{"formula": "SbVCl4I4", "sg": "Pmmm", "xc": "PBE+D3(BJ)", "density of states within about 0.2 eV of the Fermi energy [states/eV per atom]": 0.386, "spin polarization P close to the Fermi level [%]": 34.44, "max. atomic spin moment ms [Bohr magnetons]": 1.046}
{"formula": "NbWO4", "sg": "P21/c", "case": "at 2 GPa", "xc": "GGA-PBE", "unit cell dimension a [Å]": 5.013, "lattice parameter b [Å]": 5.052, "c-axis length [Å]": 5.045, "volumetric mass density [g/cm³]": 8.857, "nearest-neighbor distance averaged over all atoms [Å]": 2.031, "shortest Nb–X distance (X in the first shell) [Å]": 2.065}